1. Sr2ZnO3 (space group Immm): DFT (PBEsol) average electron effective mass 0.32 mₑ
2. InGaAlAs3 (space group Cm): DFT (PBEsol) average electron effective mass 0.04 mₑ
3. Nb2MoO8 (space group Cm): PBEsol+U average electron effective mass 1.04 mₑ
4. MgZn4SSe4 (space group I-4m2): DFT (PBEsol) average electron effective mass 0.12 mₑ
5. MgAl2Te4 (space group R-3m): rev-vdW-DF2 average electron effective mass 0.14 mₑ
6. AgGaP2Se2S4 (space group P1): HLE17 average electron effective mass 0.39 mₑ
7. Tl2Ga2S3Se (space group Cm): r2SCAN meta-GGA average electron effective mass 0.68 mₑ
8. CaGa2SiP4 (space group I-42m): r2SCAN+D4 average electron effective mass 0.14 mₑ
9. Y2C3N6 (space group C2/m): v2-sregTM average electron effective mass 0.79 mₑ
10. Pb3MgS2Se2 (space group R-3m): TPSS (remark: doubtful: the gap is so narrow that the bands may be inverted) average electron effective mass 0.24 mₑ
11. RbLi2Sb (space group R-3m): r2SCAN meta-GGA average electron effective mass 0.24 mₑ
12. CuAgAl2C2O2Cl8 (space group P1): r2SCAN+D3(BJ) (remark: doubtful) average electron effective mass 6.69 mₑ
13. BaY2O4 (barium yttrium oxide) (space group Cmcm): r2SCAN+rVV10 average electron effective mass 0.60 mₑ
14. Ca2YAgSe4 (space group P2/m): DFT (PBEsol) average electron effective mass 0.41 mₑ
15. NaBiOTe (space group P4/nmm): r2SCAN meta-GGA average electron effective mass 0.18 mₑ
16. Na2YKI5Br (space group P1): DFT (PBEsol) average electron effective mass 2.06 mₑ